First-principles data

Q: What does PW6B95-D3(BJ)//ωB97X-D3(BJ) give for the gas-phase oxidative addition Ru(Me-amd)2(CO) + Si2H6 → Ru(Me-amd)2(SiH3)2(CO) (Me-amd: N,N'-dimethylacetamidinate) (remark: the same calculation in ωB97M-V missed its lab check on transition metals' reaction enthalpies; a species has a lower, rearranged form; the bond is only partly broken in the product)?
A: The reaction enthalpy at 298 K is -122.5 kJ/mol.

Task: estimate the RPBE result for diffusion of the pair of substitutional S and a vacancy on Si sites along the (111) twin boundary in MnP-type NiSi (remark: not checked against measurements).
Answer: segregation energy from the same defect in bulk NiSi (negative if bound) -1.03 eV

Q: What does r2SCAN+rVV10 give for atomic N on the bare surface of amorphous HfO2 (coverage 0.84 per nm²) (remark: one small patch, and a learned potential made the glass; a bond of the surface opens)?
A: The deformation energy of the surface is 2.87 eV, the interaction energy of the deformed adsorbate and surface is -4.87 eV, the nonlocal dispersion term of the adsorption energy is -0.11 eV, the zero-point energy change on adsorption is 0.11 eV and the highest harmonic wavenumber of the adsorbate is 1141 cm-1.

Task: estimate the LAK on r2SCAN geometries result for an In atom (bonded to 5 O at 2.06 to 2.28 Å) in amorphous oxide with a metal composition of In:Ga:Zn = 4:1:1 (defect-free, quenched sample 7) (remark: such values missed their lab check, which had only other elements; a learned potential made the glass).
Answer: quadrupole coupling C_Q of ¹¹⁵In -78 MHz

Task: estimate the r2SCAN+rVV10 result for a free-standing (001) slab of polar orthorhombic (Pca21) ZrO2 with 7 cation layers (polar axis c, bare, faces named by its polarization as cut) (remark: not checked against measurements; the film left that phase as it relaxed, and what it became depends on the search).
Answer: excess stress per face along the cell's 5.06 Å edge (positive if tensile) 0.54 N/m, excess stress per face perpendicular to the cell's 5.06 Å edge (positive if tensile) 4.61 N/m and magnitude of the shear excess stress per face along the cell's 5.06 Å edge 0.03 N/m

Task: estimate the PBE0-D3(BJ)//ωB97X-D3(BJ) result for the reactant-side complex (gas-phase ligand exchange, Nb(CH3)3Cl2 + Zn(C2H5)2 → Nb(C2H5)(CH3)2Cl2 + Zn(C2H5)(CH3)) (singlet) (remark: not checked against measurements).
Answer: enthalpy at 298 K relative to the separated reactants -20.5 kJ/mol

Q: What does r2SCAN on r2SCAN+rVV10 geometries give for HfS2 (P-3m1) with V on 4.17% of the Hf sites (6.2×10²⁰ cm⁻³) (bulk layered crystal, periodic array of neutral dopants, at the undoped r2SCAN+rVV10 lattice, no spin-orbit coupling) (remark: not checked against measurements)?
A: The calculated change in the band gap on doping (between the host-like band edges) is -0.012 eV.

Task: estimate the r2SCAN+rVV10 result for a free-standing (111) slab of polar orthorhombic (Pca21) ZrO2 with 6 cation layers (polar axis c, with 1 × (OH⁻ added on the positive face and H⁺ added on the negative face), doped with 2 La for Zr and 1 O vacancy per 46 Å² cell, dopants in the outermost cation layer at the polarization's positive face) (remark: not checked against measurements).
Answer: solution energy (taking up hexagonal La2O3 and giving off monoclinic ZrO2) -1.016 eV per La

Q: What does PBEsol on r2SCAN geometries give for germanium interstitial in amorphous Ta3N5 (charge +4, mean over cells) (remark: not checked against measurements; a learned potential made the glass; a lower path may be missing)?
A: The barrier to migrate 10 Å from its lowest site is 4.15 eV.

Task: estimate the HSE06 hybrid DFT result for diffusion of Mg-site Cd via Mg vacancies in MgO (path: the lowest for long-range travel, charge -2) (remark: not checked against measurements).
Answer: migration barrier 2.05 eV, migration volume (positive if pressure raises the barrier) 5.5 Å³, slope of the migration barrier with tensile biaxial strain in the (001) plane (minimum over orientations) -126 meV/%, slope of the migration barrier with tensile biaxial strain in the (001) plane (maximum over orientations) -54 meV/%, slope of the migration barrier with tensile strain under uniaxial stress along [110] (minimum over orientations) -146 meV/% and slope of the migration barrier with tensile strain under uniaxial stress along [110] (maximum over orientations) 26 meV/%

Task: estimate the r2SCAN+rVV10 result for Li/Ta co-substituted wurtzite GaN with cation-site fractions of 4.17% Li and 4.17% Ta (stress-free, one quasi-random Ga44Li2Ta2N48 cell).
Answer: mean Born effective charge of N (perpendicular to c) -2.63 e and mean Born effective charge of N (along c) -2.79 e

Q: What does r2SCAN ΔSCF on r2SCAN+rVV10 geometries give for a Hf atom (in C6H18HfN3; bonded to 2 N and 2 H, and to 2 Ge of the surface) of the adsorbed product of the step Hf(NMe2)3* → Hf(NMe2)2* + NMe2* (earlier: Hf(NMe2)4 dissociates at its bond to NMe2) on unpassivated germanium (100) in the p(2×2) tilted-dimer structure (coverage 0.78 per nm²) (remark: not checked against measurements; the product may have lower forms; less sure, as electrons probably drifted into a level that the hole pulls down; less sure for a transition metal in a compound)?
A: The core-level Hf 4f7/2 binding-energy shift (relative to Hf bonded to 4 N in gaseous Hf(NMe2)4) is 0.67 eV and the final-state (screening) part of the Hf 4f7/2 shift (relative to Hf bonded to 4 N in gaseous Hf(NMe2)4) is -2.39 eV.

Q: What does PW6B95-D3(BJ)//ωB97X-D3(BJ) give for the gas-phase protolysis NbF5 + CH3SH → Nb(CH3S)F4 + HF (remark: the same calculation in ωB97M-V missed its lab check on transition metals' reaction enthalpies)?
A: The reaction enthalpy at 298 K is 48.4 kJ/mol.

Task: estimate the RPBE result for Ge diffusion along the Σ11 (113)[1-10] symmetric tilt grain boundary in fcc Rh (remark: the same calculation in r2SCAN missed its lab check).
Answer: migration barrier of the pair of substitutional Ge and a vacancy on Rh sites (along [1-10]) 1.00 eV, migration barrier of the pair of substitutional Ge and a vacancy on Rh sites (along [33-2]) 1.48 eV, migration barrier of the Ge interstitial or interstitialcy (along [1-10]) 1.84 eV and migration barrier of the Ge interstitial or interstitialcy (along [33-2]) 1.84 eV

Task: estimate the r2SCAN ΔSCF result for a metal with a share of the trapped electrons at interstitial H (charge -1; with two electrons trapped on metals) in a-In-Ga-O (cation ratio In:Ga = 1:2) (remark: not checked against measurements; a learned potential made the glass; some sites aren't minima in HSE06; most sites include a lasting rearrangement of the glass; most sites are probably less stable than at charge +1).
Answer: scatter (1σ) of the core-level Ga 2p binding-energy shift (over 19 sites where that is Ga) 0.23 eV

Task: estimate the rev-vdW-DF2 result for the band of the bend of OH bonded to Si (the lower in wavenumber of 2 such; 3 modes per cell) at the reacting site after the step In-O-H* + HfCl4 → In-O-HfCl3* + HCl (earlier: InMe3 binds at O-H and loses Me as CH4, then H2O replaces the grafted group's Me with OH, releasing CH4 (twice)) on Q³ α-cristobalite SiO2(101) surface (4.9 SiOH nm⁻²) (1.6 nm² cell) (remark: not checked against measurements; the product may have lower forms).
Answer: infrared intensity (per cell, field normal to the surface) 220 km/mol